First-principles data

ordered Sc0.2In0.8N(010) surface (space group Cm), 5.3 Å slab by DFT-r2SCAN → ionization potential 4.79 eV
Ta2NbWS8 (space group P3m1), Ta-site vanadium (site 2 of 2), 1/6 substitution by MGGAC → density of states within about 0.4 eV of the Fermi level 0.400 states/eV per atom, spin polarisation near the Fermi level -6.02 %, net spin moment of the cell 2.833 μB, largest spin moment on one atom 1.707 μB
CuZnGaSe3 (space group Cm), (010) surface, 5.9 Å film by r²SCAN+rVV10 (remark: doubtful: it includes the strain energy of another functional's geometry) → surface energy 0.56 J/m²
KBr3 (space group R-3m), neutral Br vacancy (4-fold site), 32-atom cell, Br-rich by DFT-r2SCAN → formation energy 1.25 eV
Cs2SnCl3Br (space group I4mm) by DFT-HSE06 → mean electron effective mass 0.28 electron masses
Fr2RbLuF6(110) surface (space group Fm-3m), 10.2 Å slab by DFT-r2SCAN → ionization potential 6.51 eV
Ca2BeN2(100) surface (space group I4/mmm), 7.0 Å slab by DFT-r2SCAN → mean distance to the nearest neighbour 1.815 Å, distance between the film's outermost nuclei 5.394 Å, shortest distance between two atoms 1.520 Å
ordered WS0.5Te1.5 (space group Pm) by DFT (LDA) (remark: doubtful: it includes the strain energy of another functional's geometry) → formation energy -0.27 eV per atom
LaB8 (space group P6/mmm) by optPBE-vdW → density of states within about 0.4 eV of the Fermi level 0.414 states/eV per atom
PdAu2(10-11) surface (space group R-3m), 13.5 Å slab by EAM (force field) → surface energy 1.32 J/m²
FrKI2 (space group R-3m), (10-10) surface, 12.0 Å film by DFT-r2SCAN → surface energy 0.23 J/m²
antiperovskite Ba3SnO (space group Pm-3m), S substituting for Sn, 1 in 7 by AM05 (remark: doubtful: it includes the strain energy of another functional's geometry) → substitution energy -0.53 eV
NaLi2CrO4 (space group I-42m), neutral vacant Cr site, 32-atom simulation cell by DFT-HSE06 (remark: doubtful: the run may have ended in a false, metastable or unconverged electronic or spin state) → calculated widest gap near the Fermi level 0.774 eV, calculated gap between filled and empty levels 0.099 eV, net spin moment of the cell 4 μB
bixbyite In2O3 (space group Ia-3), Ca substituting for In (site 1 of 2), 1 in 16 by r²SCAN+D3(BJ) → substitution energy -0.61 eV
SrBi2O4 (space group C2/m), As substituting for O (site 3 of 4), 1 in 16 by r²SCAN+D3(BJ) → calculated widest gap near the Fermi level 1.056 eV, calculated gap between filled and empty levels 0.504 eV
RaAlO6I (space group P312) by DD-r²SCANH → calculated widest gap near the Fermi level 6.097 eV, calculated gap between filled and empty levels 6.097 eV
Ti3Al7 (space group P-1) by DFT-r2SCAN → density of states within about 0.4 eV of the Fermi level 0.438 states/eV per atom
GaSe, Se-site Bi in a sheet, 1/18 substitution by DFT-r2SCAN → calculated widest gap near the Fermi level 2.046 eV, calculated gap between filled and empty levels 0.000 eV
La2RhSn4 (space group Amm2) by vdW-DF3-opt1 → density of states within about 0.2 eV of the Fermi level 0.552 states/eV per atom
CoPd (space group P3m1), Co-site Ir (site 3 of 3), 8.33% Ir doping by HISS (remark: doubtful: the cells may be in different spin or electronic states, so their differences needn't come from the stated change) → density of states within about 0.4 eV of the Fermi level 0.266 states/eV per atom, spin polarisation near the Fermi level -17.56 %, net spin moment of the cell 28.01 μB, largest spin moment on one atom 2.478 μB
Mg3Au2In (space group P4/mmm) by PET-MAD-S 1.6 (machine-learned potential) (remark: without LO-TO splitting) → highest zone-center phonon frequency 265 cm⁻¹
ZrNiB4(010) surface (space group Cmmm), 9.1 Å slab by DFT-r2SCAN → work function 4.33 eV
TaMnNiRh5 (space group Pmmm) by r²SCAN+rVV10 (remark: doubtful: it includes the strain energy of another functional's geometry) → formation energy -0.40 eV per atom
TaV2Ga (space group P4/mmm) by PET-OMAD-S (machine-learned potential) → bulk modulus 163 GPa